When the lithium scandium nickel carbide LiScNi6C2 (Fm-3m, No. 225) is calculated with PBE, the calculated band-gap energy is 0.0 eV. We ran r2SCAN on the cesium cadmium aluminum telluride CsCdAlTe3 (P2221, No. 17) and found that its volume is 37 Å³/atom. When LaCdSbO (P4/nmm, No. 129) is calculated with r²SCAN+rVV10, the heat of formation is -1.9 eV atom⁻¹. We ran HSE06 on the vanadium oxide VO2 (Pca21, No. 29) and found that its calculated direct band gap is 2.26 eV and its density is 4.74 g/cm³. As measured, VO2 (P21/c) has a density of 4.654 g/cm³. When the rubidium lutetium bromide Rb3LuBr6 (P21/c, No. 14) is calculated with r²SCAN+rVV10, the calculated direct band gap is 5.20 eV. When the titanium osmium phosphide TiOsP (P-62m, No. 189) is calculated with PBE, the heat of formation is -0.8 eV atom⁻¹. When La2AlRhO6 (P21/c) is calculated with r²SCAN+rVV10, the density is 7.21 g/cm³, the E_compound − E_competing phases is 16 meV per atom and the cohesive energy is 6.57 eV atom⁻¹. We ran PBE0 on the barium lead fluoride BaPb2F6 (P3, No. 143) (spin polarization neglected) and found that its calculated direct band gap is 6.09 eV and its density is 7.34 g/cm³.